Relaxed structures from a DFT study of the reaction O-Sn(OMe)3* + H2O → O-Sn(OH)(OMe)2* + MeOH (co-reactant's ligand exchange; following O-H* + Sn(OMe)4 → O-Sn(OMe)3* + MeOH; the grafted Sn is bonded to two O and one OH of the surface) on hydroxylated β-Ga2O3(010), with 5.8 terminal OH and 5.8 bridging OH per nm²

They can include metastable forms and reference structures, such as a clean host or a free molecule. Learned potentials proposed many of the starting structures, and made any amorphous part.

A slab (C3Ga48H42O92Sn), relaxed in r2SCAN+rVV10 with the first 64 atoms held:
186
Lattice="11.595 0 0 -2.9132 11.8541 0 0 0 27.5" pbc="T T F"
H 0.086 2.013 6
H 5.876 2.017 6.003
H 3.481 5.823 6.08
H 9.279 5.826 6.08
H 0.776 6.104 6.14
H 6.575 6.106 6.142
H 3.143 9.469 6.338
H 8.938 9.467 6.337
O 2.661 6.245 6.365
O 8.458 6.245 6.366
O -0.102 5.953 6.536
O 5.697 5.956 6.537
O 2.764 10.25 6.752
O 8.56 10.249 6.751
O -0.211 1.915 6.909
O 5.583 1.913 6.912
H -0.789 7.461 7.334
H 5.008 7.463 7.335
H 4.661 0.448 7.402
H 10.461 0.448 7.402
H -1.98 11.414 7.382
H 3.818 11.414 7.382
H 4.384 3.201 7.571
H 10.173 3.206 7.567
Ga 0.117 4.928 8.009
Ga 5.914 4.929 8.009
Ga 2.827 6.977 7.999
Ga 8.624 6.977 8
O 1.466 0.061 8.066
O 7.263 0.061 8.067
O -1.32 7.886 8.054
O 4.477 7.888 8.054
O 1.3 11.826 8.139
O 7.098 11.827 8.137
O 1.547 3.789 8.156
O 7.344 3.789 8.156
O 4.306 3.982 8.152
O 10.102 3.982 8.155
O 1.374 8.075 8.207
O 7.172 8.075 8.207
Ga 1.709 9.922 8.244
Ga 7.506 9.922 8.243
Ga 1.116 1.959 8.26
Ga 6.912 1.959 8.261
Ga 2.921 4.041 9.534
Ga 8.717 4.042 9.535
Ga 4.236 1.048 9.645
Ga 10.034 1.049 9.644
O 2.686 2.036 9.598
O 8.483 2.036 9.598
O 0.06 5.902 9.586
O 5.857 5.903 9.587
O 2.857 5.961 9.554
O 8.654 5.961 9.555
Ga -0.029 7.827 9.558
Ga 5.768 7.827 9.558
O 0.17 9.835 9.603
O 5.967 9.835 9.604
Ga -1.381 10.825 9.586
Ga 4.416 10.825 9.586
O 2.834 9.941 9.747
O 8.632 9.941 9.747
O 0.026 1.931 9.768
O 5.823 1.93 9.769
O -1.289 7.878 11.039
O 4.509 7.876 11.044
O 1.539 3.852 11.133
O 7.342 3.851 11.145
O 4.145 3.983 11.054
O 9.938 3.98 11.073
Ga -0.041 4.84 11.078
Ga 5.761 4.84 11.081
Ga 2.9 7 11.071
Ga 8.7 6.996 11.074
O 1.33 8.01 11.137
O 7.13 8.007 11.136
O 4.399 11.83 11.139
O 4.276 0.047 11.181
O 10.068 0.049 11.188
Ga 1.324 1.878 11.224
Ga 7.128 1.886 11.21
Ga 1.54 9.991 11.207
Ga 7.35 9.988 11.204
O -1.406 11.82 11.156
Ga 2.98 4.049 12.579
Ga 8.787 4.052 12.62
O 0.03 5.888 12.59
O 5.843 5.881 12.599
O 2.814 5.965 12.59
O 8.613 5.972 12.603
Ga -0.116 7.815 12.562
Ga 5.679 7.798 12.567
O 0.097 9.818 12.633
O 5.897 9.797 12.632
Ga 4.339 1.071 12.713
Ga 10.155 1.067 12.728
O 5.951 1.938 12.725
O 2.766 2.061 12.654
O 8.568 2.053 12.686
O 2.712 9.943 12.733
O 8.51 9.942 12.73
Ga -1.475 10.822 12.715
Ga 4.326 10.795 12.659
O 0.167 1.934 12.75
O 4.281 3.986 14.018
O -1.392 7.903 14.003
O 4.381 7.881 14.014
O 10.014 4.014 14.106
Ga 0.035 4.866 14.116
Ga 5.875 4.856 14.126
Ga 2.803 6.973 14.125
Ga 8.621 7.013 14.117
O 7.028 7.946 14.143
O 1.264 7.982 14.142
O 4.285 0.043 14.236
O 10.076 0.024 14.25
Ga 7.186 1.897 14.206
O 1.624 3.911 14.18
O 7.437 3.877 14.203
Ga 7.241 9.946 14.201
Ga 1.442 9.974 14.214
O 4.4 11.822 14.193
Ga 1.432 1.915 14.272
O -1.444 11.836 14.273
Ga 5.494 7.829 15.526
Ga -0.269 7.87 15.518
O 2.841 2.156 15.619
Ga 3.202 4.013 15.561
O 2.849 5.921 15.645
O 5.877 5.94 15.629
O 0.128 5.998 15.578
O 0.065 9.721 15.572
O 5.855 9.692 15.596
O 5.982 1.861 15.74
O 0.06 2.03 15.659
Ga 8.928 4.112 15.709
O 8.717 6.042 15.68
O 8.565 9.82 15.665
Ga 4.4 10.777 15.695
Ga 10.143 1.003 15.803
Ga 4.298 1.059 15.786
O 8.605 2.07 15.766
O 2.747 9.947 15.777
Ga -1.402 10.789 15.804
H -0.161 2.882 16.141
H -0.3 5.476 16.31
H 5.395 5.45 16.35
H 3.36 6.391 16.358
H 9.249 6.564 16.354
H 8.022 10.106 16.425
H 2.207 10.402 16.476
O 10.502 4.072 16.773
O 4.283 4.277 17.027
O 4.452 7.568 17.032
O 7.574 3.985 17.143
O -1.273 7.583 17.053
O 1.322 11.774 17.216
O 4.611 11.735 17.287
O 7.258 11.803 17.285
Sn 7.192 1.987 17.389
H 3.999 8.351 17.356
H 4.601 3.476 17.473
H -1.574 8.372 17.512
O -1.608 11.459 17.463
H 5.556 11.608 17.564
H 7.465 5.95 17.735
H 8.146 11.849 17.689
H 10.41 4.028 17.751
H -0.732 11.727 17.776
H 4.626 0.435 17.944
C 7.361 4.961 18.174
O 5.473 2.06 18.442
H 6.342 4.866 18.554
O 8.4 1.98 18.992
H 8.087 4.836 18.978
H 9.615 3.036 19.351
O 10.289 3.752 19.469
H 9.114 0.161 19.703
C 5.386 2.454 19.808
H -0.503 3.315 19.763
C 8.372 0.929 19.946
H 4.647 3.255 19.901
H 7.39 0.451 20.009
H 6.343 2.817 20.192
H 5.066 1.607 20.422
H 8.609 1.347 20.929

A slab (C3Ga48H42O92Sn), relaxed in r2SCAN+rVV10 with the first 64 atoms held:
186
Lattice="11.595 0 0 -2.9132 11.8541 0 0 0 27.5" pbc="T T F"
H 0.086 2.013 6
H 5.876 2.017 6.003
H 3.481 5.823 6.08
H 9.279 5.826 6.08
H 0.776 6.104 6.14
H 6.575 6.106 6.142
H 3.143 9.469 6.338
H 8.938 9.467 6.337
O 2.661 6.245 6.365
O 8.458 6.245 6.366
O -0.102 5.953 6.536
O 5.697 5.956 6.537
O 2.764 10.25 6.752
O 8.56 10.249 6.751
O -0.211 1.915 6.909
O 5.583 1.913 6.912
H -0.789 7.461 7.334
H 5.008 7.463 7.335
H 4.661 0.448 7.402
H 10.461 0.448 7.402
H -1.98 11.414 7.382
H 3.818 11.414 7.382
H 4.384 3.201 7.571
H 10.173 3.206 7.567
Ga 0.117 4.928 8.009
Ga 5.914 4.929 8.009
Ga 2.827 6.977 7.999
Ga 8.624 6.977 8
O 1.466 0.061 8.066
O 7.263 0.061 8.067
O -1.32 7.886 8.054
O 4.477 7.888 8.054
O 1.3 11.826 8.139
O 7.098 11.827 8.137
O 1.547 3.789 8.156
O 7.344 3.789 8.156
O 4.306 3.982 8.152
O 10.102 3.982 8.155
O 1.374 8.075 8.207
O 7.172 8.075 8.207
Ga 1.709 9.922 8.244
Ga 7.506 9.922 8.243
Ga 1.116 1.959 8.26
Ga 6.912 1.959 8.261
Ga 2.921 4.041 9.534
Ga 8.717 4.042 9.535
Ga 4.236 1.048 9.645
Ga 10.034 1.049 9.644
O 2.686 2.036 9.598
O 8.483 2.036 9.598
O 0.06 5.902 9.586
O 5.857 5.903 9.587
O 2.857 5.961 9.554
O 8.654 5.961 9.555
Ga -0.029 7.827 9.558
Ga 5.768 7.827 9.558
O 0.17 9.835 9.603
O 5.967 9.835 9.604
Ga -1.381 10.825 9.586
Ga 4.416 10.825 9.586
O 2.834 9.941 9.747
O 8.632 9.941 9.747
O 0.026 1.931 9.768
O 5.823 1.93 9.769
O -1.29 7.881 11.035
O 4.51 7.878 11.043
O 7.342 3.847 11.145
O 1.538 3.852 11.135
O 4.147 3.986 11.054
O 9.941 3.976 11.069
Ga -0.041 4.841 11.082
Ga 5.763 4.843 11.085
Ga 2.901 7.003 11.067
Ga 8.699 7.004 11.062
O 1.331 8.013 11.134
O 7.13 8.01 11.139
O 4.397 11.829 11.139
O 4.275 0.049 11.182
O 10.065 0.052 11.193
Ga 1.321 1.875 11.224
Ga 7.128 1.884 11.209
Ga 1.538 9.995 11.205
Ga 7.349 9.993 11.209
O -1.405 11.818 11.159
Ga 8.791 4.043 12.612
Ga 2.978 4.054 12.576
O 0.03 5.893 12.594
O 5.845 5.885 12.605
O 2.811 5.968 12.584
O 8.608 5.961 12.576
Ga -0.112 7.819 12.552
Ga 5.678 7.804 12.569
O 0.094 9.819 12.637
O 5.897 9.796 12.64
Ga 4.336 1.076 12.712
Ga 10.158 1.055 12.743
O 5.952 1.937 12.723
O 8.573 2.049 12.692
O 2.764 2.07 12.658
O 2.713 9.943 12.73
O 8.501 9.955 12.733
Ga -1.48 10.824 12.725
Ga 4.328 10.794 12.661
O 0.167 1.928 12.75
O 4.273 3.996 14.019
O -1.406 7.884 13.982
O 4.374 7.881 14.009
O 10.015 4.029 14.1
Ga 0.03 4.896 14.138
Ga 5.871 4.861 14.136
Ga 2.795 6.975 14.118
Ga 8.606 6.992 14.082
O 1.255 7.982 14.131
O 4.289 0.047 14.232
Ga 7.185 1.895 14.205
O 1.611 3.927 14.191
O 7.432 3.876 14.198
O 7.031 7.946 14.157
Ga 7.245 9.944 14.232
Ga 1.455 9.978 14.212
O 4.408 11.822 14.194
O 10.093 0.019 14.278
Ga 1.43 1.921 14.269
O -1.431 11.844 14.281
Ga 5.468 7.829 15.532
Ga -0.301 7.896 15.488
O 0.052 2.043 15.643
O 2.838 2.165 15.619
Ga 3.192 4.023 15.56
O 2.823 5.929 15.642
O 5.857 5.945 15.642
O 0.092 6.039 15.62
O 8.679 6.009 15.642
O 0.094 9.723 15.581
O 5.853 9.685 15.605
O 8.632 9.858 15.599
O 5.976 1.871 15.731
Ga 8.913 4.083 15.695
Ga 4.411 10.786 15.703
Ga 10.145 0.999 15.83
Ga 4.295 1.068 15.779
O 8.6 2.07 15.77
O 2.758 9.95 15.773
Ga -1.36 10.816 15.826
H -0.171 2.916 16.072
H 8.643 9.127 16.238
H -0.353 5.482 16.329
H 9.164 6.536 16.331
H 5.364 5.444 16.356
H 3.333 6.404 16.354
H 2.214 10.416 16.463
O 10.493 4.133 16.756
O -1.576 7.844 16.891
O 4.277 4.303 17.02
O 4.401 7.585 17.024
O 7.566 3.977 17.142
O 1.319 11.76 17.193
H 3.929 8.375 17.302
O 4.599 11.742 17.295
O 10.079 0.168 17.433
Sn 7.158 1.983 17.399
H 4.603 3.501 17.46
O -1.637 11.525 17.454
H 5.563 11.642 17.558
H 10.527 3.774 17.675
H 8.04 11.658 17.655
H 7.384 5.925 17.766
H -1.251 7.936 17.79
H -0.782 11.81 17.803
H 4.606 0.426 17.926
C 7.452 4.929 18.202
O 5.396 2.078 18.389
H -0.301 2.077 18.768
H 6.536 4.739 18.763
H 8.313 4.865 18.873
O 8.252 2.018 19.079
H 9.852 2.488 19.11
O 10.779 2.832 19.075
H 8.958 0.207 19.818
C 5.232 2.453 19.753
H 4.528 3.288 19.811
H 7.209 0.447 19.994
C 8.18 0.951 20.015
H 6.176 2.758 20.209
H 4.825 1.614 20.326
H 8.331 1.363 21.016

A slab (C3Ga48H42O92Sn), relaxed in r2SCAN+rVV10 with the first 64 atoms held:
186
Lattice="11.595 0 0 -2.9132 11.8541 0 0 0 27.5" pbc="T T F"
H 0.086 2.013 6
H 5.876 2.017 6.003
H 3.481 5.823 6.08
H 9.279 5.826 6.08
H 0.776 6.104 6.14
H 6.575 6.106 6.142
H 3.143 9.469 6.338
H 8.938 9.467 6.337
O 2.661 6.245 6.366
O 8.458 6.245 6.366
O -0.102 5.953 6.536
O 5.697 5.956 6.538
O 2.764 10.25 6.752
O 8.56 10.249 6.75
O -0.211 1.915 6.909
O 5.583 1.913 6.912
H -0.789 7.461 7.334
H 5.008 7.463 7.335
H 4.661 0.448 7.402
H 10.461 0.448 7.402
H -1.98 11.414 7.382
H 3.818 11.414 7.382
H 4.384 3.201 7.571
H 10.173 3.206 7.567
Ga 0.117 4.928 8.009
Ga 5.914 4.929 8.009
Ga 2.827 6.977 7.999
Ga 8.624 6.977 8
O 1.466 0.061 8.066
O 7.262 0.062 8.067
O -1.32 7.886 8.054
O 4.476 7.888 8.054
O 1.3 11.826 8.138
O 7.098 11.827 8.137
O 1.547 3.789 8.156
O 7.344 3.789 8.156
O 4.306 3.982 8.152
O 10.102 3.982 8.155
O 1.374 8.075 8.206
O 7.172 8.075 8.206
Ga 1.709 9.922 8.244
Ga 7.506 9.922 8.244
Ga 1.116 1.959 8.26
Ga 6.912 1.959 8.261
Ga 2.921 4.041 9.534
Ga 8.717 4.042 9.535
Ga 4.236 1.048 9.644
Ga 10.034 1.049 9.644
O 2.686 2.036 9.598
O 8.483 2.036 9.598
O 0.06 5.902 9.586
O 5.857 5.903 9.587
O 2.857 5.961 9.554
O 8.654 5.961 9.554
Ga -0.03 7.827 9.558
Ga 5.768 7.827 9.558
O 0.17 9.834 9.603
O 5.967 9.835 9.604
Ga -1.381 10.825 9.586
Ga 4.416 10.825 9.586
O 2.834 9.941 9.747
O 8.632 9.941 9.747
O 0.026 1.931 9.768
O 5.823 1.93 9.769
O -1.289 7.877 11.04
O 4.511 7.877 11.043
O 7.341 3.848 11.143
O 1.538 3.854 11.134
O 4.144 3.983 11.054
O 9.938 3.982 11.074
Ga -0.041 4.843 11.08
Ga 5.76 4.838 11.078
Ga 2.902 7.002 11.07
Ga 8.7 6.995 11.073
O 1.329 8.01 11.137
O 7.132 8.006 11.132
O 4.399 11.828 11.14
O 10.071 0.048 11.186
O 4.274 0.051 11.187
Ga 1.324 1.879 11.223
Ga 7.127 1.883 11.213
Ga 1.54 9.994 11.204
Ga 7.349 9.987 11.203
O -1.406 11.821 11.154
Ga 2.978 4.055 12.579
Ga 8.783 4.05 12.615
O 0.024 5.888 12.598
O 5.85 5.879 12.593
O 2.811 5.969 12.59
O 8.619 5.973 12.604
Ga -0.113 7.816 12.56
Ga 5.686 7.795 12.565
O 0.099 9.818 12.637
O 5.9 9.795 12.63
Ga 4.335 1.069 12.727
Ga 10.154 1.067 12.724
O 0.165 1.939 12.749
O 5.949 1.932 12.732
O 2.766 2.064 12.654
O 8.567 2.053 12.682
O 2.708 9.943 12.722
O 8.516 9.935 12.725
Ga -1.474 10.821 12.71
Ga 4.326 10.788 12.66
O 4.279 3.996 14.02
O -1.388 7.908 14.008
O 4.395 7.863 14.006
O 10.009 4.017 14.111
Ga 0.03 4.864 14.122
Ga 5.871 4.869 14.128
Ga 2.809 6.977 14.127
Ga 8.622 7.022 14.113
O 7.033 7.948 14.135
O 1.253 7.967 14.149
O 10.085 0.018 14.24
Ga 7.179 1.886 14.212
O 1.62 3.918 14.179
O 7.429 3.88 14.192
Ga 7.25 9.94 14.199
Ga 1.454 9.979 14.215
O 4.4 11.814 14.194
O 4.286 0.044 14.259
Ga 1.435 1.92 14.265
O -1.443 11.839 14.265
Ga 5.482 7.847 15.535
Ga -0.259 7.874 15.509
O 2.841 2.159 15.6
Ga 3.206 4.012 15.565
O 2.839 5.923 15.649
O 0.102 5.977 15.607
O 5.875 5.96 15.624
O 0.083 9.734 15.584
O 5.879 9.696 15.602
O 2.83 9.863 15.631
O 0.053 2.03 15.653
O 8.594 2.06 15.724
Ga 8.891 4.11 15.682
O 8.734 6.053 15.679
O 8.581 9.806 15.667
Ga 4.418 10.782 15.704
Ga 4.288 1.045 15.814
Ga 10.133 0.998 15.793
O 5.979 1.831 15.765
Ga -1.4 10.794 15.795
H -0.157 2.865 16.15
H -0.308 5.5 16.366
H 5.407 5.47 16.353
H 3.343 6.391 16.368
H 9.276 6.55 16.35
H 8.029 10.128 16.409
H 2.435 9.64 16.523
O 10.401 4.031 16.849
O 4.28 4.285 17.032
O 4.442 7.567 17.036
O 7.486 4.014 17.056
O -1.202 7.625 17.092
O 7.275 11.76 17.244
O 4.621 11.731 17.304
O 4.108 0.16 17.407
Sn 7.225 1.995 17.386
H -1.61 8.424 17.44
H 4.599 3.503 17.506
H 4.076 8.32 17.509
O -1.605 11.461 17.454
H 5.566 11.596 17.579
H 10.152 3.727 17.732
H 7.536 5.95 17.749
H -0.758 11.844 17.734
H 8.158 11.839 17.659
H 1.553 10.455 17.913
H 4.533 0.768 18.05
C 7.366 4.947 18.135
H 1.144 8.971 18.148
O 1.916 9.539 18.053
O 5.577 2.106 18.541
H 6.352 4.9 18.537
O 8.639 2.165 18.774
H 8.089 4.721 18.923
H 9.616 0.564 19.658
C 8.777 1.242 19.84
C 5.614 2.468 19.919
H 7.88 0.631 19.996
H 4.833 3.21 20.109
H 6.578 2.898 20.201
H 5.429 1.591 20.546
H 8.969 1.794 20.765

A slab (C3Ga48H40O91Sn), relaxed in r2SCAN+rVV10 with the first 64 atoms held:
183
Lattice="11.595 0 0 -2.9132 11.8541 0 0 0 27.5" pbc="T T F"
H 0.086 2.013 6
H 5.876 2.017 6.003
H 3.481 5.823 6.08
H 9.279 5.826 6.08
H 0.776 6.104 6.14
H 6.575 6.106 6.142
H 3.143 9.469 6.338
H 8.938 9.467 6.337
O 2.661 6.245 6.366
O 8.458 6.245 6.366
O -0.102 5.953 6.536
O 5.697 5.956 6.538
O 2.764 10.25 6.752
O 8.56 10.249 6.75
O -0.211 1.915 6.909
O 5.583 1.913 6.912
H -0.789 7.461 7.334
H 5.008 7.463 7.335
H 4.661 0.448 7.402
H 10.461 0.448 7.402
H -1.98 11.414 7.382
H 3.818 11.414 7.382
H 4.384 3.201 7.571
H 10.173 3.206 7.567
Ga 0.117 4.928 8.009
Ga 5.914 4.929 8.009
Ga 2.827 6.977 7.999
Ga 8.624 6.977 8
O 1.466 0.061 8.066
O 7.262 0.062 8.067
O -1.32 7.886 8.054
O 4.476 7.888 8.054
O 1.3 11.826 8.138
O 7.098 11.827 8.137
O 1.547 3.789 8.156
O 7.344 3.789 8.156
O 4.306 3.982 8.152
O 10.102 3.982 8.155
O 1.374 8.075 8.206
O 7.172 8.075 8.206
Ga 1.709 9.922 8.244
Ga 7.506 9.922 8.244
Ga 1.116 1.959 8.26
Ga 6.912 1.959 8.261
Ga 2.921 4.041 9.534
Ga 8.717 4.042 9.535
Ga 4.236 1.048 9.644
Ga 10.034 1.049 9.644
O 2.686 2.036 9.598
O 8.483 2.036 9.598
O 0.06 5.902 9.586
O 5.857 5.903 9.587
O 2.857 5.961 9.554
O 8.654 5.961 9.554
Ga -0.03 7.827 9.558
Ga 5.768 7.827 9.558
O 0.17 9.834 9.603
O 5.967 9.835 9.604
Ga -1.381 10.825 9.586
Ga 4.416 10.825 9.586
O 2.834 9.941 9.747
O 8.632 9.941 9.747
O 0.026 1.931 9.768
O 5.823 1.93 9.769
O -1.288 7.876 11.04
O 4.508 7.879 11.042
O 1.539 3.853 11.134
O 7.342 3.852 11.141
O 4.146 3.982 11.054
O 9.939 3.984 11.074
Ga -0.039 4.844 11.081
Ga 5.761 4.84 11.08
Ga 2.901 7 11.07
Ga 8.7 6.998 11.072
O 1.331 8.009 11.14
O 7.13 8.007 11.133
O 4.397 11.827 11.14
O 4.275 0.046 11.182
O 10.07 0.049 11.186
Ga 1.323 1.878 11.223
Ga 7.129 1.885 11.21
Ga 1.541 9.991 11.209
Ga 7.35 9.988 11.203
O -1.405 11.82 11.156
Ga 2.98 4.049 12.579
Ga 8.784 4.055 12.615
O 0.031 5.887 12.6
O 5.84 5.884 12.597
O 2.814 5.964 12.589
O 8.614 5.976 12.601
Ga -0.115 7.815 12.564
Ga 5.68 7.8 12.565
O 0.098 9.815 12.637
O 5.898 9.797 12.629
Ga 4.339 1.068 12.715
Ga 10.155 1.07 12.723
O 5.95 1.936 12.724
O 2.767 2.062 12.655
O 8.568 2.056 12.679
O 2.709 9.941 12.737
O 8.513 9.936 12.728
Ga -1.474 10.82 12.714
Ga 4.325 10.792 12.662
O 0.167 1.938 12.75
O 4.279 3.989 14.021
O -1.386 7.9 14.008
O 4.376 7.883 14.007
O 10.01 4.018 14.11
Ga 0.032 4.861 14.124
Ga 5.87 4.865 14.128
Ga 2.804 6.967 14.126
Ga 8.619 7.024 14.111
O 7.025 7.95 14.138
O 4.283 0.043 14.239
O 10.08 0.024 14.24
Ga 7.184 1.893 14.204
O 1.622 3.911 14.183
O 7.432 3.885 14.185
O 1.263 7.974 14.156
Ga 7.242 9.947 14.199
Ga 1.446 9.975 14.221
O 4.399 11.818 14.195
Ga 1.437 1.915 14.268
O -1.445 11.838 14.27
Ga 5.481 7.84 15.524
Ga -0.264 7.869 15.522
O 2.842 2.155 15.618
Ga 3.206 4.01 15.567
O 2.841 5.915 15.646
O 0.107 5.975 15.606
O 5.868 5.955 15.626
O 0.067 9.723 15.573
O 5.852 9.697 15.592
O 5.984 1.856 15.743
O 0.056 2.031 15.655
O 8.596 2.067 15.723
Ga 8.891 4.118 15.683
O 8.72 6.051 15.672
O 8.566 9.817 15.661
Ga 4.404 10.792 15.711
Ga 10.133 1.006 15.791
Ga 4.301 1.059 15.791
O 2.75 9.96 15.788
Ga -1.402 10.789 15.801
H -0.153 2.866 16.153
H 9.249 6.569 16.349
H -0.305 5.503 16.366
H 5.399 5.46 16.352
H 3.351 6.393 16.358
H 8.023 10.127 16.413
H 2.207 10.415 16.485
O 10.402 4.031 16.848
O 4.285 4.278 17.033
O 4.417 7.583 17.016
O 7.481 4.02 17.056
O -1.265 7.593 17.059
O 1.328 11.787 17.231
O 7.274 11.77 17.246
H 3.946 8.365 17.316
O 4.633 11.745 17.306
Sn 7.219 2.003 17.378
H 4.603 3.485 17.49
H -1.565 8.39 17.504
O -1.598 11.461 17.459
H 5.582 11.617 17.572
H 10.152 3.74 17.734
H 8.149 11.852 17.673
H 7.55 5.951 17.763
H -0.722 11.728 17.771
H 4.648 0.442 17.956
C 7.361 4.948 18.14
O 5.542 2.037 18.488
H 6.342 4.911 18.53
O 8.617 2.187 18.782
H 8.072 4.706 18.934
H 9.59 0.581 19.665
C 8.758 1.267 19.85
C 5.527 2.415 19.862
H 7.856 0.665 20.017
H 4.743 3.162 20.016
H 6.481 2.843 20.181
H 5.313 1.545 20.49
H 8.962 1.822 20.771

A slab (C2Ga48H38O91Sn), relaxed in r2SCAN+rVV10 with the first 64 atoms held:
180
Lattice="11.595 0 0 -2.9132 11.8541 0 0 0 27.5" pbc="T T F"
H 0.086 2.013 6
H 5.876 2.017 6.003
H 3.481 5.823 6.08
H 9.279 5.826 6.08
H 0.776 6.104 6.14
H 6.575 6.106 6.142
H 3.143 9.469 6.338
H 8.938 9.467 6.337
O 2.661 6.245 6.365
O 8.458 6.245 6.366
O -0.102 5.953 6.536
O 5.697 5.956 6.537
O 2.764 10.25 6.752
O 8.56 10.249 6.751
O -0.211 1.915 6.909
O 5.583 1.913 6.912
H -0.789 7.461 7.334
H 5.008 7.463 7.335
H 4.661 0.448 7.402
H 10.461 0.448 7.402
H -1.98 11.414 7.382
H 3.818 11.414 7.382
H 4.384 3.201 7.571
H 10.173 3.206 7.567
Ga 0.117 4.928 8.009
Ga 5.914 4.929 8.009
Ga 2.827 6.977 7.999
Ga 8.624 6.977 8
O 1.466 0.061 8.066
O 7.263 0.061 8.067
O -1.32 7.886 8.054
O 4.477 7.888 8.054
O 1.3 11.826 8.139
O 7.098 11.827 8.137
O 1.547 3.789 8.156
O 7.344 3.789 8.156
O 4.306 3.982 8.152
O 10.102 3.982 8.155
O 1.374 8.075 8.207
O 7.172 8.075 8.207
Ga 1.709 9.922 8.244
Ga 7.506 9.922 8.243
Ga 1.116 1.959 8.26
Ga 6.912 1.959 8.261
Ga 2.921 4.041 9.534
Ga 8.717 4.042 9.535
Ga 4.236 1.048 9.645
Ga 10.034 1.049 9.644
O 2.686 2.036 9.598
O 8.483 2.036 9.598
O 0.06 5.902 9.586
O 5.857 5.903 9.587
O 2.857 5.961 9.554
O 8.654 5.961 9.555
Ga -0.029 7.827 9.558
Ga 5.768 7.827 9.558
O 0.17 9.835 9.603
O 5.967 9.835 9.604
Ga -1.381 10.825 9.586
Ga 4.416 10.825 9.586
O 2.834 9.941 9.747
O 8.632 9.941 9.747
O 0.026 1.931 9.768
O 5.823 1.93 9.769
O -1.288 7.877 11.04
O 4.509 7.88 11.043
O 1.539 3.853 11.134
O 7.341 3.852 11.141
O 4.144 3.984 11.055
O 9.938 3.984 11.074
Ga -0.04 4.843 11.081
Ga 5.76 4.841 11.081
Ga 2.901 7.001 11.07
Ga 8.699 6.998 11.071
O 1.33 8.009 11.139
O 7.13 8.008 11.134
O 4.397 11.828 11.138
O 4.275 0.046 11.182
O 10.071 0.049 11.189
Ga 1.323 1.878 11.223
Ga 7.13 1.886 11.21
Ga 1.539 9.99 11.207
Ga 7.35 9.989 11.203
O -1.406 11.819 11.156
Ga 2.979 4.052 12.581
Ga 8.783 4.055 12.616
O 0.032 5.886 12.599
O 5.838 5.885 12.597
O 2.817 5.968 12.591
O 8.614 5.977 12.601
Ga -0.114 7.813 12.563
Ga 5.679 7.8 12.567
O 0.097 9.814 12.636
O 5.897 9.799 12.631
Ga 4.34 1.068 12.716
Ga 10.155 1.068 12.729
O 5.952 1.934 12.725
O 2.767 2.061 12.654
O 8.569 2.053 12.677
O 2.708 9.938 12.733
O 8.511 9.94 12.731
Ga -1.474 10.82 12.713
Ga 4.322 10.79 12.655
O 0.168 1.934 12.75
O 4.279 3.988 14.02
O -1.384 7.898 14.008
O 4.379 7.891 14.014
O 10.008 4.02 14.11
Ga 0.032 4.858 14.123
Ga 5.87 4.863 14.127
Ga 2.808 6.971 14.128
Ga 8.62 7.025 14.111
O 7.025 7.952 14.139
O 4.283 0.043 14.239
Ga 7.186 1.891 14.206
O 1.625 3.913 14.179
O 7.431 3.887 14.179
O 1.262 7.973 14.155
Ga 7.236 9.95 14.198
Ga 1.444 9.974 14.218
O 4.401 11.813 14.188
O 10.088 0.024 14.255
Ga 1.443 1.916 14.264
O -1.445 11.835 14.271
Ga 5.488 7.836 15.53
Ga -0.262 7.865 15.522
O 0.062 2.037 15.644
O 2.844 2.153 15.617
Ga 3.21 4.008 15.569
O 2.844 5.916 15.647
O 0.107 5.972 15.605
O 5.869 5.954 15.624
O 0.069 9.72 15.576
O 5.865 9.699 15.61
O 8.576 9.809 15.648
O 5.989 1.852 15.743
O 8.592 2.067 15.704
Ga 8.883 4.117 15.683
O 8.717 6.054 15.672
Ga 4.4 10.779 15.695
Ga 10.134 1.018 15.799
Ga 4.308 1.06 15.792
O 2.745 9.949 15.776
Ga -1.394 10.789 15.798
H -0.136 2.865 16.153
H 9.246 6.567 16.349
H -0.312 5.499 16.362
H 5.407 5.457 16.353
H 3.35 6.387 16.363
H 8.048 9.982 16.444
H 2.208 10.405 16.476
O 10.393 4.034 16.847
O 7.461 4.025 17.046
O 4.288 4.281 17.032
O 4.436 7.582 17.028
O -1.259 7.588 17.061
O 1.319 11.785 17.228
O 4.594 11.726 17.291
O 10.175 0.096 17.368
Sn 7.228 2.003 17.383
H 3.983 8.364 17.352
H 4.591 3.498 17.518
H -1.513 8.377 17.548
O -1.644 11.439 17.458
H 5.511 11.558 17.607
H 11.109 0.013 17.658
H 10.135 3.77 17.74
H 7.675 5.92 17.831
H -0.792 11.75 17.796
H 4.657 0.429 17.949
C 7.362 4.929 18.154
O 5.561 2.054 18.49
H 6.32 4.984 18.475
H 9.293 1.405 18.627
O 8.645 2.111 18.771
H 7.992 4.594 18.982
C 5.606 2.265 19.903
H 5.292 3.286 20.139
H 6.609 2.103 20.305
H 4.916 1.57 20.388
